Calculated properties

Sr₃V₀.₂₅Ti₁.₇₅O₇ (I4/mmm), random substitutional alloy by r2SCAN+U -> average first-neighbour V–O interatomic distance 1.93 Å, average first-neighbour Ti–O interatomic distance 1.96 Å
Ge₀.₆₂₂Mg₀.₃₇₈Te (R3m), random substitutional alloy by r2SCAN+rVV10 -> average first-neighbour Ge–Te interatomic distance 3.00 Å, average first-neighbour Mg–Te interatomic distance 2.98 Å
Zn₀.₇₅Ni₀.₂₅Cr₂O₄ (Fd3̄m), random substitutional alloy by r2SCAN+U -> average first-neighbour Zn–O interatomic distance 1.96 Å, average first-neighbour Ni–O interatomic distance 1.97 Å
ZnSe₀.₉₆₄O₀.₀₃₆ (P6₃mc), random substitutional alloy by r²SCAN -> average first-neighbour Zn–Se interatomic distance 2.45 Å, average first-neighbour Zn–O interatomic distance 2.05 Å
Cu₂ZnGe₀.₁₂₅Sn₀.₈₇₅S₄ (I4̄2m), random substitutional alloy by r²SCAN -> average first-neighbour Ge–S interatomic distance 2.28 Å, average first-neighbour Sn–S interatomic distance 2.44 Å
Al₀.₆₂₅Mo₀.₃₇₅N (P6₃mc), random substitutional alloy by r²SCAN -> average first-neighbour Al–N interatomic distance 1.90 Å, average first-neighbour Mo–N interatomic distance 2.08 Å
Au(Al₀.₇₃₈Ga₀.₂₆₂)₂ (Fm3̄m), random substitutional alloy by r²SCAN -> average first-neighbour Au–Al interatomic distance 2.60 Å, average first-neighbour Au–Ga interatomic distance 2.63 Å
LaV₀.₆₂₅Y₀.₃₇₅O₃ (Pnma), random substitutional alloy by r2SCAN+U -> average first-neighbour V–O interatomic distance 2.05 Å, average first-neighbour Y–O interatomic distance 2.22 Å
W(Te₀.₉₆₆₅S₀.₀₃₃₅)₂ (P6₃/mmc), random substitutional alloy by r2SCAN+rVV10 -> average first-neighbour W–Te interatomic distance 2.72 Å, average first-neighbour W–S interatomic distance 2.41 Å
Sr₄Ir₀.₅Pd₀.₅O₆ (R3̄c), random substitutional alloy by r²SCAN -> average first-neighbour Ir–O interatomic distance 2.06 Å, average first-neighbour Pd–O interatomic distance 2.06 Å
Gd₃Nb₀.₂Sb₀.₈O₇ (Cmcm), random substitutional alloy by r²SCAN -> average first-neighbour Nb–O interatomic distance 1.99 Å, average first-neighbour Sb–O interatomic distance 1.99 Å
Co₀.₄₉₂Rh₀.₅₀₈ (Fm3̄m), random substitutional alloy by r²SCAN -> mean separation between nearest-neighbor cobalt atoms 2.58 Å, average first-neighbour Co–Rh interatomic distance 2.61 Å, mean separation between nearest-neighbor rhodium atoms 2.66 Å
Mn₀.₇₅Zr₀.₂₅Pt₃ (Pm3̄m), random substitutional alloy by r²SCAN -> average first-neighbour Mn–Pt interatomic distance 2.78 Å, average first-neighbour Zr–Pt interatomic distance 2.81 Å
Mn₀.₅In₀.₅Pd₃ (I4/mmm), random substitutional alloy by r²SCAN -> average first-neighbour Mn–Pd interatomic distance 2.78 Å, average first-neighbour In–Pd interatomic distance 2.81 Å
Fe₀.₅Mo₀.₅ (Im3̄m), random substitutional alloy by r²SCAN -> mean separation between nearest-neighbor iron atoms 2.57 Å, average first-neighbour Fe–Mo interatomic distance 2.63 Å, mean separation between nearest-neighbor molybdenum atoms 2.64 Å
LaCu0.75Pt0.25Ge2 (Cmcm), random alloy by r²SCAN -> average first-neighbour Cu–Ge interatomic distance 2.47 Å, average first-neighbour Pt–Ge interatomic distance 2.51 Å
Zn0.25Cd0.75Te (P63mc), random alloy by r2SCAN+rVV10 -> average first-neighbour Zn–Te interatomic distance 2.66 Å, average first-neighbour Cd–Te interatomic distance 2.82 Å
Gd2TiSnO7 (Fd-3m), random alloy by r²SCAN -> average first-neighbour Ti–O interatomic distance 1.97 Å, average first-neighbour Sn–O interatomic distance 2.05 Å
CuAl₀.₃₆₇Sc₀.₆₃₃O₂ (P6₃/mmc), random substitutional alloy by r²SCAN -> average first-neighbour Al–O interatomic distance 1.94 Å, average first-neighbour Sc–O interatomic distance 2.10 Å
In₂.₁₆₇Sc₃.₈₃₃WO₁₂ (R3̄), random substitutional alloy by r²SCAN -> average first-neighbour In–O interatomic distance 2.19 Å, average first-neighbour Sc–O interatomic distance 2.14 Å
Ga₀.₆₃₃Au₀.₃₆₇Sb (F4̄3m), random substitutional alloy by r2SCAN+rVV10 (remark: Its Au was calculated without spin, though such an ion may have a moment. In our three tests the state with spin was the lower, so these values may be a wrong state's) -> average first-neighbour Ga–Sb interatomic distance 2.64 Å, average first-neighbour Au–Sb interatomic distance 2.65 Å
ZnSi₀.₆₂₅Ge₀.₃₇₅N₂ (Pna2₁), random substitutional alloy by r²SCAN -> average first-neighbour Si–N interatomic distance 1.75 Å, average first-neighbour Ge–N interatomic distance 1.85 Å
MgMo₀.₅Cr₀.₅O₄ (C2/m), random substitutional alloy by r²SCAN -> average first-neighbour Mo–O interatomic distance 1.77 Å, average first-neighbour Cr–O interatomic distance 1.65 Å
As₂Te₀.₃₃₃Se₂.₆₆₇ (C2/m), random substitutional alloy by r2SCAN+rVV10 -> average first-neighbour As–Te interatomic distance 2.78 Å, average first-neighbour As–Se interatomic distance 2.63 Å
(Ta₀.₂₅Ti₀.₇₅)₂GaC (P6₃/mmc), random substitutional alloy by r²SCAN -> average first-neighbour Ta–C interatomic distance 2.15 Å, average first-neighbour Ti–C interatomic distance 2.12 Å
CaSn₀.₇₅Zr₀.₂₅O₃ (Pnma), random substitutional alloy by r²SCAN -> average first-neighbour Sn–O interatomic distance 2.07 Å, average first-neighbour Zr–O interatomic distance 2.09 Å
Ni₀.₅Ca₀.₅Nb₂O₆ (Pbcn), random substitutional alloy by r2SCAN+U -> average first-neighbour Ni–O interatomic distance 2.11 Å, average first-neighbour Ca–O interatomic distance 2.30 Å
Sc₀.₅Mn₀.₅S (Fm3̄m), random substitutional alloy by r²SCAN -> average first-neighbour Sc–S interatomic distance 2.61 Å, average first-neighbour Mn–S interatomic distance 2.58 Å
TiZrInN (P6₃/mmc), random substitutional alloy by r²SCAN -> average first-neighbour Ti–N interatomic distance 2.12 Å, average first-neighbour Zr–N interatomic distance 2.25 Å
LaPd₀.₇₅Ni₀.₂₅Ge₂ (Cmcm), random substitutional alloy by r²SCAN -> average first-neighbour Pd–Ge interatomic distance 2.52 Å, average first-neighbour Ni–Ge interatomic distance 2.40 Å
Sr₂Cu₀.₂₅Pd₀.₇₅O₃ (Immm), random substitutional alloy by r²SCAN -> average first-neighbour Cu–O interatomic distance 1.95 Å, average first-neighbour Pd–O interatomic distance 2.03 Å
Cu₂Hg₀.₇₅Mn₀.₂₅GeS₄ (Pmn2₁), random substitutional alloy by r²SCAN -> average first-neighbour Hg–S interatomic distance 2.57 Å, average first-neighbour Mn–S interatomic distance 2.44 Å